First-principles data

barium metatantalate in P3̄1m was studied in HSE06, where its Hill-averaged shear modulus GH equals 39.98 GPa, its Young's modulus (Voigt–Reuss–Hill average) equals 105.5 GPa, its elastic modulus C11 equals 229.0 GPa, its elastic modulus C12 equals 121.1 GPa, its elastic modulus C13 equals 48.63 GPa and its elastic modulus C33 equals 97.96 GPa.
ordered CdBe₂Se₂.₅S₀.₅ in P1 was studied in PET-OMAD-S (machine-learned potential), where its Hill-averaged shear modulus GH equals 34.70 GPa, its Young's modulus (Voigt–Reuss–Hill average) equals 88.87 GPa, its ω_max(Γ) of the simulation cell equals 525.3 cm^-1, its alloy formation enthalpy from the Cc parent compounds CdBe₂S₃ and CdBe₂Se₃ equals 3.595 meV/atom, its Hill-averaged Poisson ratio equals 0.281 and its polycrystalline longitudinal elastic wave velocity vl equals 4.823 km s⁻¹.
Rb2Ga2As2O in C2/m was studied in r²SCAN, where its Hill-averaged shear modulus GH equals 23.22 GPa, its Young's modulus (Voigt–Reuss–Hill average) equals 56.80 GPa, its Hill-averaged Poisson ratio equals 0.223, its polycrystalline longitudinal elastic wave velocity vl equals 3.761 km s⁻¹, its shear sound speed (polycrystalline) equals 2.245 km s⁻¹ and its Debye temperature ΘD from the average sound velocity equals 254.6 K.
Within SevenNet-l3i5 (machine-learned potential), Pt₄PdCu₇ in P3̄m1 is found to have a Hill-averaged shear modulus GH of 59.81 GPa, a Young's modulus (Voigt–Reuss–Hill average) of 162.0 GPa, an elastic modulus C11 of 302.5 GPa, an elastic modulus C12 of 154.1 GPa, an elastic modulus C13 of 120.8 GPa and an elastic modulus C33 of 276.6 GPa.
Ta₆TiC₇ in R3̄m was studied in MACE-MPA-0 (machine-learned potential), where its Hill-averaged shear modulus GH equals 213.7 GPa, its Young's modulus (Voigt–Reuss–Hill average) equals 535.0 GPa, its elastic modulus C11 equals 630.5 GPa, its elastic modulus C12 equals 207.9 GPa, its elastic modulus C13 equals 237.3 GPa and its elastic modulus C33 equals 607.7 GPa.
Within EAM (force field), PtCu₂Al in I4̄m2 is found to have a Hill-averaged shear modulus GH of 36.34 GPa, a Young's modulus (Voigt–Reuss–Hill average) of 99.60 GPa, an elastic modulus C11 of 161.2 GPa, an elastic modulus C12 of 111.1 GPa, an elastic modulus C13 of 117.5 GPa and an elastic modulus C33 of 139.0 GPa.
Within PET-MAD-S 1.6 (machine-learned potential), Pb₄Si₄Ge₃C₅ in Imm2 is found to have a Hill-averaged shear modulus GH of 35.16 GPa, a Young's modulus (Voigt–Reuss–Hill average) of 91.04 GPa, an ω_max(Γ) of the simulation cell of 747.0 cm^-1, a Hill-averaged Poisson ratio of 0.294, a polycrystalline longitudinal elastic wave velocity vl of 4.252 km s⁻¹ and a shear sound speed (polycrystalline) of 2.295 km s⁻¹.
La₆NiSn₂ in Fm3̄m was studied in PET-OMat-S (machine-learned potential), where its Hill-averaged shear modulus GH equals 16.07 GPa, its Young's modulus (Voigt–Reuss–Hill average) equals 41.95 GPa, its elastic modulus C11 equals 54.44 GPa, its elastic modulus C12 equals 26.74 GPa, its elastic modulus C44 equals 17.74 GPa and its Hill-averaged Poisson ratio equals 0.306.
Within PBEsol, SrCaSb in I4/mmm is found to have a Hill-averaged shear modulus GH of 25.71 GPa, a Young's modulus (Voigt–Reuss–Hill average) of 61.75 GPa, an elastic modulus C11 of 62.32 GPa, an elastic modulus C12 of 19.91 GPa, an elastic modulus C13 of 15.60 GPa and an elastic modulus C33 of 84.66 GPa.
La₄Ag₂O in I4/mmm was studied in MACE-MPA-0 (machine-learned potential), where its Hill-averaged shear modulus GH equals 17.63 GPa, its Young's modulus (Voigt–Reuss–Hill average) equals 47.65 GPa, its elastic modulus C11 equals 80.13 GPa, its elastic modulus C12 equals 44.07 GPa, its elastic modulus C13 equals 39.77 GPa and its elastic modulus C33 equals 74.59 GPa.
Mn₂Fe₂Pt₄Ni₅ in Cm was studied in PET-OMat-S (machine-learned potential), where its Hill-averaged shear modulus GH equals 75.09 GPa, its Young's modulus (Voigt–Reuss–Hill average) equals 196.7 GPa, its ω_max(Γ) of the simulation cell equals 261.9 cm^-1, its alloy formation enthalpy from the I4/m parent compounds Fe₄Pt₄Ni₅ and Mn₄Pt₄Ni₅ equals -2.801 meV/atom, its Hill-averaged Poisson ratio equals 0.310 and its polycrystalline longitudinal elastic wave velocity vl equals 4.631 km s⁻¹.
Within PET-OMat-S (machine-learned potential), Al10As5P3Sb2 in Pm is found to have a Hill-averaged shear modulus GH of 35.93 GPa, a Young's modulus (Voigt–Reuss–Hill average) of 92.07 GPa, an ω_max(Γ) of the simulation cell of 323.7 cm^-1, an alloy formation enthalpy from the R3̄m parent compounds Al₅As₄Sb and Al₅P₄Sb of 7.501 meV/atom, a Hill-averaged Poisson ratio of 0.281 and a polycrystalline longitudinal elastic wave velocity vl of 5.247 km s⁻¹.
Within PBEsol, LiZrRhPb in F-43m is found to have a Hill-averaged shear modulus GH of 58.87 GPa, a Young's modulus (Voigt–Reuss–Hill average) of 153.0 GPa, an elastic modulus C11 of 178.8 GPa, an elastic modulus C12 of 101.2 GPa and an elastic modulus C44 of 77.87 GPa.
PdCoSb₄ in P2₁/c was studied in MACE-MPA-0 (machine-learned potential), where its Hill-averaged shear modulus GH equals 35.05 GPa, its Young's modulus (Voigt–Reuss–Hill average) equals 92.83 GPa, its ω_max(Γ) of the simulation cell equals 246.4 cm^-1, its Hill-averaged Poisson ratio equals 0.324, its polycrystalline longitudinal elastic wave velocity vl equals 4.031 km s⁻¹ and its shear sound speed (polycrystalline) equals 2.055 km s⁻¹.
Within SevenNet-0 (machine-learned potential), strontium pyroniobate in C2/m is found to have a Hill-averaged shear modulus GH of 21.60 GPa, a Young's modulus (Voigt–Reuss–Hill average) of 58.95 GPa, a Hill-averaged Poisson ratio of 0.364, a polycrystalline longitudinal elastic wave velocity vl of 5.120 km s⁻¹, a shear sound speed (polycrystalline) of 2.365 km s⁻¹ and a Debye temperature ΘD from the average sound velocity of 300.0 K.
ZrNb₄Mn₅ in P4/mmm was studied in MACE-MPA-0 (machine-learned potential), where its Hill-averaged shear modulus GH equals 73.71 GPa, its Young's modulus (Voigt–Reuss–Hill average) equals 197.2 GPa, its elastic modulus C11 equals 358.9 GPa, its elastic modulus C12 equals 129.3 GPa, its elastic modulus C13 equals 132.3 GPa and its elastic modulus C33 equals 321.0 GPa.
Within HSE06, Sc2VAsO8 in I-4m2 is found to have a Hill-averaged shear modulus GH of 63.18 GPa, a Young's modulus (Voigt–Reuss–Hill average) of 167.6 GPa, an elastic modulus C11 of 268.7 GPa, an elastic modulus C12 of 67.95 GPa, an elastic modulus C13 of 114.4 GPa and an elastic modulus C33 of 346.0 GPa.
Ca₂HFBr₂ in P4̄m2 was studied in SevenNet-0+D3(BJ) (machine-learned potential), where its Hill-averaged shear modulus GH equals 17.26 GPa, its Young's modulus (Voigt–Reuss–Hill average) equals 43.40 GPa, its elastic modulus C11 equals 82.95 GPa, its elastic modulus C12 equals 25.59 GPa, its elastic modulus C13 equals 26.29 GPa and its elastic modulus C33 equals 22.10 GPa.
Within PET-OMat-S (machine-learned potential), CaCoPdGe₂ in I4̄m2 is found to have a Hill-averaged shear modulus GH of 35.10 GPa, a Young's modulus (Voigt–Reuss–Hill average) of 92.30 GPa, an elastic modulus C11 of 125.8 GPa, an elastic modulus C12 of 41.40 GPa, an elastic modulus C13 of 71.37 GPa and an elastic modulus C33 of 140.5 GPa.
Within PET-OMat-S (machine-learned potential), Rh₅Ni₄ in I4/mmm is found to have a Hill-averaged shear modulus GH of 99.96 GPa, a Young's modulus (Voigt–Reuss–Hill average) of 258.9 GPa, an elastic modulus C11 of 365.0 GPa, an elastic modulus C12 of 108.8 GPa, an elastic modulus C13 of 166.1 GPa and an elastic modulus C33 of 281.8 GPa.
Ti₆V₆CrCu₂ in Fmmm was studied in MACE-MPA-0 (machine-learned potential), where its Hill-averaged shear modulus GH equals 30.23 GPa, its Young's modulus (Voigt–Reuss–Hill average) equals 83.70 GPa, its ω_max(Γ) of the simulation cell equals 230.2 cm^-1, its alloy formation enthalpy from the I4/mmm parent compounds Ti₂V₂Cu and Ti₂V₂Cr equals 6.056 meV/atom, its Hill-averaged Poisson ratio equals 0.384 and its polycrystalline longitudinal elastic wave velocity vl equals 5.200 km s⁻¹.
Within SevenNet-0 (machine-learned potential), FeCo₃Ni₁₂ in Amm2 is found to have a Hill-averaged shear modulus GH of 70.04 GPa, a Young's modulus (Voigt–Reuss–Hill average) of 188.7 GPa, an ω_max(Γ) of the simulation cell of 311.5 cm^-1, an alloy formation enthalpy from the I4/mmm parent compounds CoNi₃ and FeNi₃ of 3.340 meV/atom, a Hill-averaged Poisson ratio of 0.347 and a polycrystalline longitudinal elastic wave velocity vl of 5.793 km s⁻¹.
antiperovskite Ba₃SnO was studied in AM05, where its Hill-averaged shear modulus GH equals 28.13 GPa, its Young's modulus (Voigt–Reuss–Hill average) equals 68.72 GPa, its elastic modulus C11 equals 76.59 GPa, its elastic modulus C12 equals 23.40 GPa, its elastic modulus C44 equals 29.20 GPa and its Hill-averaged Poisson ratio equals 0.222.
Within MACE-MPA-0 (machine-learned potential), MnNi₃Se₆ in R3̄ is found to have a Hill-averaged shear modulus GH of 28.73 GPa, a Young's modulus (Voigt–Reuss–Hill average) of 73.26 GPa, an elastic modulus C11 of 118.1 GPa, an elastic modulus C12 of 49.79 GPa, an elastic modulus C13 of 31.04 GPa and an elastic modulus C33 of 61.97 GPa.
Within PET-OMAD-S+D3(BJ) (machine-learned potential), Ag2CdSiS4 in Pmn21 is found to have a Hill-averaged shear modulus GH of 16.21 GPa, a Young's modulus (Voigt–Reuss–Hill average) of 45.05 GPa, a Hill-averaged Poisson ratio of 0.390, a polycrystalline longitudinal elastic wave velocity vl of 4.302 km s⁻¹, a shear sound speed (polycrystalline) of 1.830 km s⁻¹ and a Debye temperature ΘD from the average sound velocity of 224.0 K.
Within SevenNet-0 (machine-learned potential), Y3Cu4SiGe3 in Imm2 is found to have a Hill-averaged shear modulus GH of 37.05 GPa, a Young's modulus (Voigt–Reuss–Hill average) of 99.24 GPa, an ω_max(Γ) of the simulation cell of 307.9 cm^-1, an alloy formation enthalpy from the Immm parent compounds Y₃Cu₄Si₄ and Y₃Cu₄Ge₄ of 1.374 meV/atom, a Hill-averaged Poisson ratio of 0.339 and a polycrystalline longitudinal elastic wave velocity vl of 4.814 km s⁻¹.
Within MACE-MPA-0 (machine-learned potential), Na2LiBa3SbBi2 in Amm2 is found to have a Hill-averaged shear modulus GH of 14.06 GPa, a Young's modulus (Voigt–Reuss–Hill average) of 34.96 GPa, an ω_max(Γ) of the simulation cell of 231.1 cm^-1, an alloy formation enthalpy from the P6̄2m parent compounds Na₃Ba₃SbBi₂ and Li₃Ba₃SbBi₂ of -1.855 meV/atom, a Hill-averaged Poisson ratio of 0.243 and a polycrystalline longitudinal elastic wave velocity vl of 2.835 km s⁻¹.
Within PET-OMat-S (machine-learned potential), Mo₄Co₃ in P6/mmm is found to have a Hill-averaged shear modulus GH of 129.2 GPa, a Young's modulus (Voigt–Reuss–Hill average) of 328.7 GPa, an elastic modulus C11 of 421.2 GPa, an elastic modulus C12 of 164.4 GPa, an elastic modulus C13 of 107.7 GPa and an elastic modulus C33 of 573.6 GPa.
Within SevenNet-l3i5 (machine-learned potential), ordered Hf₀.₅Ti₀.₅Cr₃C₂N₂ in P1̄ is found to have a Hill-averaged shear modulus GH of 68.43 GPa, a Young's modulus (Voigt–Reuss–Hill average) of 186.4 GPa, an ω_max(Γ) of the simulation cell of 656.7 cm^-1, a Hill-averaged Poisson ratio of 0.362, a polycrystalline longitudinal elastic wave velocity vl of 6.735 km s⁻¹ and a shear sound speed (polycrystalline) of 3.130 km s⁻¹.
Within PBEsol, NaAg2InCl6 in R3 is found to have a Hill-averaged shear modulus GH of 7.80 GPa, a Young's modulus (Voigt–Reuss–Hill average) of 21.75 GPa, an elastic modulus C11 of 49.20 GPa and an elastic modulus C12 of 33.66 GPa.
Within SevenNet-0 (machine-learned potential), TaPtNiCu in I4̄m2 is found to have a Hill-averaged shear modulus GH of 33.54 GPa, a Young's modulus (Voigt–Reuss–Hill average) of 95.02 GPa, an elastic modulus C11 of 208.0 GPa, an elastic modulus C12 of 170.7 GPa, an elastic modulus C13 of 175.8 GPa and an elastic modulus C33 of 267.0 GPa.
Within PBEsol, LaBiTe in Pnma is found to have a Hill-averaged shear modulus GH of 33.14 GPa, a Young's modulus (Voigt–Reuss–Hill average) of 83.04 GPa, a Hill-averaged Poisson ratio of 0.253, a polycrystalline longitudinal elastic wave velocity vl of 3.473 km s⁻¹, a shear sound speed (polycrystalline) of 1.997 km s⁻¹ and a Debye temperature ΘD from the average sound velocity of 208.7 K.